DFT results

Task: estimate the harmonic transition-state theory on optB88-vdW//rev-vdW-DF2 result for CCHCHC* dissociation into CHCHC* and C* on Ru(0001) with 9.8 preadsorbed O atoms per nm² (lateral cell area: 1.02 nm²) (remark: the same calculation in rev-vdW-DF2 missed its lab check on clean surfaces' barriers; the barrier may be too high, as the path starts above the reactants' lowest state).
Answer: log10 of the forward rate constant in s⁻¹ (200 °C) -12.2, log10 of the forward rate constant in s⁻¹ (300 °C) -7.8, log10 of the forward rate constant in s⁻¹ (400 °C) -4.8 and log10 of the backward rate constant in s⁻¹ (300 °C, per site at unit coverages) 4.9

Q: What does harmonic transition-state theory on optB88-vdW//rev-vdW-DF2 give for the surface reaction Mo(N(CH3)2)4(a) → Mo(CH3NCH2)(N(CH3)2)3(a) + H(a) on Mo(321) with a preadsorbed NH density of 10.8 nm⁻² (lateral cell area: 1.67 nm²) (remark: the same calculation in rev-vdW-DF2 missed its lab check on clean surfaces' barriers; may be too fast, as any rise to the separated fragments isn't counted)?
A: The log10 of the forward rate constant in s⁻¹ (200 °C) is 3.7, the log10 of the forward rate constant in s⁻¹ (300 °C) is 5.1, the log10 of the forward rate constant in s⁻¹ (400 °C) is 6.1 and the log10 of the reaction probability per collision from the gas (300 °C, if the layer doesn't block it) is -5.0.

Task: estimate the harmonic transition-state theory on RPBE//rev-vdW-DF2 result for Rh(CH2CHCH2)(CO)2* dissociation to Rh(CH2CHCH)(CO)2* + H* on NH/Rh(211) with 7.5 NH species/nm² (lateral cell area: 1.07 nm²) (remark: the layer rearranges into a higher form than its reference, and a lower one may exist; may be too fast, as any rise to the separated fragments isn't counted).
Answer: log10 of the forward rate constant in s⁻¹ (200 °C) 1.1, log10 of the forward rate constant in s⁻¹ (300 °C) 3.1, log10 of the forward rate constant in s⁻¹ (400 °C) 4.5 and log10 of the reaction probability per collision from the gas (300 °C, if the layer doesn't block it) -17.0

Q: What does harmonic transition-state theory on r2SCAN+rVV10//rev-vdW-DF2 give for SiH3Cl* dissociation into SiH2Cl* and H* on Si-terminated NiSi2(111) with 9.5 preadsorbed Cl atoms per nm² (lateral cell area: 1.15 nm²) (remark: the same calculation in rev-vdW-DF2 missed its lab check on clean surfaces' barriers; the surface itself rearranges; the layer rearranges into a higher form than its reference, and a lower one may exist)?
A: The log10 of the forward rate constant in s⁻¹ (200 °C) is -8.6, the log10 of the forward rate constant in s⁻¹ (300 °C) is -5.1, the log10 of the forward rate constant in s⁻¹ (400 °C) is -2.7, the log10 of the backward rate constant in s⁻¹ (300 °C, per site at unit coverages) is 2.9 and the log10 of the reaction probability per collision from the gas (300 °C, if the layer doesn't block it) is -17.9.

Q: What does harmonic transition-state theory on optB88-vdW//rev-vdW-DF2 give for surface Al(CH3)2Cl splitting into Al(CH3)Cl and CH3, all adsorbed, on Al/Ni-terminated NiAl(110) precovered with 3.2 PF3 per nm² (lateral cell area: 0.94 nm²) (remark: the same calculation in rev-vdW-DF2 missed its lab check on clean surfaces' barriers; it may split as it lands; may be too fast, as any rise to the separated fragments isn't counted)?
A: The log10 of the forward rate constant in s⁻¹ (200 °C) is 7.9, the log10 of the forward rate constant in s⁻¹ (300 °C) is 8.7 and the log10 of the forward rate constant in s⁻¹ (400 °C) is 9.2.

Task: estimate the harmonic transition-state theory on RPBE//rev-vdW-DF2 result for the reaction Al(Me-amd)I* → AlI* + Me-amd* on Al/Cu-terminated θ-CuAl2(101) (Me-amd: N,N'-dimethylacetamidinate).
Answer: log10 of the forward rate constant in s⁻¹ (200 °C) 1.8, log10 of the forward rate constant in s⁻¹ (300 °C) 3.6, log10 of the forward rate constant in s⁻¹ (400 °C) 4.8 and log10 of the backward rate constant in s⁻¹ (300 °C, per site at unit coverages) 4.9

Q: What does harmonic transition-state theory on optB88-vdW//rev-vdW-DF2 give for the reaction Hf(CH3)2Cp2* → Hf(CH2)(CH3)Cp2* + H* on Hf/N-terminated HfN(100) (remark: the same calculation in rev-vdW-DF2 missed its lab check on barriers; an adsorbed state has a lower form, perhaps behind a barrier; the barrier may be too low, as DFT didn't follow the whole path)?
A: The log10 of the forward rate constant in s⁻¹ (200 °C) is 0.9, the log10 of the forward rate constant in s⁻¹ (300 °C) is 2.8 and the log10 of the forward rate constant in s⁻¹ (400 °C) is 4.2.

Task: estimate the harmonic transition-state theory on optB88-vdW//rev-vdW-DF2 result for the reaction Ir(EtCp)(chd)* + O* → Ir(chd)* + cyclo[C(CH2CH3)(O)CHCHCHCH]* on Ir(100) (chd: 1,3-cyclohexadiene) (remark: the same calculation in rev-vdW-DF2 missed its lab check on barriers; an adsorbed state has a lower form, perhaps behind a barrier; DFT didn't follow the whole path).
Answer: log10 of the forward rate constant in s⁻¹ (200 °C, per site at unit coverages) 8.1, log10 of the forward rate constant in s⁻¹ (300 °C, per site at unit coverages) 8.8 and log10 of the forward rate constant in s⁻¹ (400 °C, per site at unit coverages) 9.3

Task: estimate the harmonic transition-state theory on r2SCAN+rVV10//rev-vdW-DF2 result for the reaction Ni(EtCp)2* → Ni(EtCp)* + (EtCp)* on Ni/Si-terminated NiSi(111) precovered with 2.6 N(CH3)2 per nm² (1.54 nm² cell) (remark: the same calculation in rev-vdW-DF2 missed its lab check on clean surfaces' barriers; a lower path may have been missed; only an estimate, as no saddle converged; may be too fast, as any rise to the separated fragments isn't counted).
Answer: log10 of the forward rate constant in s⁻¹ (200 °C) 0.1, log10 of the forward rate constant in s⁻¹ (300 °C) 2.3 and log10 of the forward rate constant in s⁻¹ (400 °C) 3.9

Q: What does harmonic transition-state theory on rev-vdW-DF2 give for the reaction SiH2I2* → SiHI2* + H* on Ru/Si-terminated CsCl-type RuSi(110) precovered with 5.1 I per nm² (0.97 nm² cell) (remark: this method missed its lab check on clean surfaces' barriers)?
A: The log10 of the forward rate constant in s⁻¹ (200 °C) is 7.6, the log10 of the forward rate constant in s⁻¹ (300 °C) is 8.5, the log10 of the forward rate constant in s⁻¹ (400 °C) is 9.2 and the log10 of the reaction probability per collision from the gas (300 °C, if the layer doesn't block it) is -4.6.

Task: estimate the harmonic transition-state theory on r2SCAN+rVV10//rev-vdW-DF2 result for surface dissociation AlH2(N(CH3)3)* → AlH2* + N(CH3)3* on RuAl(110) with Al/Ru termination (remark: the same calculation in rev-vdW-DF2 missed its lab check on barriers; the slab's lower magnetic state isn't used).
Answer: log10 of the forward rate constant in s⁻¹ (200 °C) -6.1, log10 of the forward rate constant in s⁻¹ (300 °C) -2.8, log10 of the forward rate constant in s⁻¹ (400 °C) -0.5 and log10 of the backward rate constant in s⁻¹ (300 °C, per site at unit coverages) 2.5

Q: What does harmonic transition-state theory on rev-vdW-DF2 give for F loss from MoF5* to give MoF4* and F* on the Si-terminated (112) facet of tetragonal-phase MoSi2 already carrying 5.6 I adatoms per nm² (lateral cell area: 1.24 nm²) (remark: this method missed its lab check on clean surfaces' barriers; the surface itself rearranges; the layer rearranges into a higher form than its reference, and a lower one may exist; the search may have missed a lower arrangement of the layer; may be too fast, as any rise to the separated fragments isn't counted; further bonds break past the saddle)?
A: The log10 of the forward rate constant in s⁻¹ (200 °C) is 6.0, the log10 of the forward rate constant in s⁻¹ (300 °C) is 7.0, the log10 of the forward rate constant in s⁻¹ (400 °C) is 7.6 and the log10 of the reaction probability per collision from the gas (300 °C, if the layer doesn't block it) is -2.7.